[DFT (PBE)] tetragonal In2GaAs3 in I-4m2: cell volume per atom = 28 Å³/atom
[DFT (r2SCAN)] Pb2SbBr in P3m1, -0.75% biaxial strain in the (0001) plane: cell volume per atom = 39 Å³/atom
[DFT (r2SCAN)] trigonal CdSnSb2 in P3m1, +3% uniaxial strain parallel to [0001]: cell volume per atom = 36 Å³/atom
[DFT (PBE)] monoclinic AgIn4AuSn4 in C2: cell volume per atom = 26 Å³/atom
[DFT (PBEsol)] monoclinic HfWO5 in C2, +1.2% (100) biaxial strain: cell volume per atom = 12 Å³/atom
[SevenNet-l3i5 (machine-learned potential)] rhombohedral MgInAlO4 in R3m, +1% uniaxial strain parallel to [0001]: cell volume per atom = 12 Å³/atom
[DFT (r2SCAN)] rhombohedral Li5F3Cl2 in R-3m, P = 3 GPa: cell volume per atom = 11 Å³/atom
[RPBE] orthorhombic ordered MnGa0.5Al0.5 in Pmmm, FM state: cell volume per atom = 14 Å³/atom
[rev-vdW-DF2] rhombohedral GePbCSn in R3m: cell volume per atom = 24 Å³/atom
[DFT (r2SCAN)] La2CH2 in I-4m2: cell volume per atom = 26 Å³/atom
[rev-vdW-DF2] 1T-HfSe2: cell volume per atom = 25 Å³/atom
[DFT (PBEsol)] trigonal Cu2NCl in P3m1: cell volume per atom = 14 Å³/atom